DFT results

Calculations on a Ga atom (neighbours O at 1.81, 1.90 and 1.94 Å; nearest metal Ga at 3.06 Å; 1.97 Å from the defect) with the most spin in its sphere at an O vacancy (charge +1; the missing O was bonded to 3 Ga; nearest metals Ga at 1.6 Å, Ga at 2.0 Å, Ga at 2.1 Å, Zn at 3.1 Å and Ga at 3.1 Å) in non-crystalline Ga-Zn oxide of metal composition Ga:Zn = 5:1 with HSE06 on r2SCAN geometries (remark: a learned potential made the glass; this form is never the stable one in HSE06) yield an integrated s spin density within the atom's PAW sphere of 0.170 electrons, a p-orbital spin population in the atom's PAW sphere of 0.124 electrons and an atomic d spin population ρ_d within the PAW radius of 0.002 electrons.

Calculations on a single P-for-Si substitution 1.6 Å under the mixed Ni–Si termination of NiSi(010) (lattice constants ordered b < a < c) with rev-vdW-DF2 (remark: this method missed its lab check on pure metals) yield a substitution energy E_sub with PH₃ gas minus 3/2 H₂ as the P reservoir and solid Si as the Si reservoir of -0.31 eV and a ΔE_seg (this site minus the equivalent site at 5.0 Å depth) of -0.12 eV.

Calculations on the aqueous cleavage of the Si-Si bond of SiH2(SiH3)-SiH3 (a cluster model of silicon) by H3PO4 (3 further explicit waters, etchant at 1 mol/L, direct path with no adduct) with r2SCAN-D4/SMD//B3LYP-D4 (remark: this method missed its lab check) yield a free energy of the pre-reaction complex with respect to the isolated reactants at 25 °C of 30.5 kJ/mol, an activation free energy with respect to the isolated reactants at 25 °C (Si–Si scission with Si–O formation and 2 H transfers) of 130.1 kJ/mol and a ΔG_PC relative to isolated reactants (T = 25 °C) of -33.5 kJ/mol.

With r2SCAN+rVV10//rev-vdW-DF2, we obtain for AlHCl2 adsorbed on Al-terminated γ-TiAl(110) (remark: the same calculation in rev-vdW-DF2 missed its lab check on binding energies; the slab's lower magnetic state isn't used) an adsorption free energy in the harmonic approximation at 200 °C and 10 Pa of -0.86 eV, an adsorption free energy in the harmonic approximation at 300 °C and 10 Pa of -0.60 eV and an adsorption free energy in the harmonic approximation at 400 °C and 10 Pa of -0.34 eV.

Calculations on the reaction Ni(CO)4* → Ni(CO)3* + CO* on Al/Ni-terminated NiAl(110) precovered with 6.4 CO per nm² (slab cell with a surface area of 0.94 nm²) with harmonic transition-state theory on RPBE//rev-vdW-DF2 (remark: may be too fast, as any rise to the separated fragments isn't counted; the reactant is unbound in this method, so this means little) yield a log10 k_fwd (s⁻¹) at 200 °C of -8.2, a log10 k_fwd (s⁻¹) at 300 °C of -4.9 and a log10 k_fwd (s⁻¹) at 400 °C of -2.6.

With HSE06, we obtain for oxygen vacancy near the a-Al₂O₃/a-In₃GaZn₂O₈ interface (2.6 Å from interface 1 in a-In₃GaZn₂O₈, coordinated by 3 In and 1 Zn) (remark: one site in one model; shallow levels aren't counted; the defect moves or rebonds away from this site; a lower structure may be missing) a stable charge state q at E_F = E_V (amorphous In₃GaZn₂O₈) of 2 e and an equilibrium defect charge in the n-type limit, E_F = E_C of amorphous In₃GaZn₂O₈ of 0.00 e.

With HSE06, we obtain for a cobalt interstitial defect in orthorhombic GeSe (remark: this charge state isn't settled) a d_min(Co–Ge), q = +2 of 2.43 Å, a d_min(Co–Ge), q = +1 of 2.33 Å and a d_min(Co–Ge), q = 0 of 2.33 Å.

With ωB97M-V//r2SCAN+rVV10, we obtain for the etch step CH3Cl(g) → CH3 (on 1 N) + Cl (on 1 Si) (CH3Cl breaking its C-Cl bond) on pristine β-Si₃N₄(0001) (1.50 nm² slab cell) (remark: not checked against measurements; the surface is metastable, as it has a lower form) an activation barrier relative to the adsorbed state of 1.11 eV, a ΔE_TS (relative to the separated reactants) of -0.05 eV and a reverse activation energy of 2.66 eV.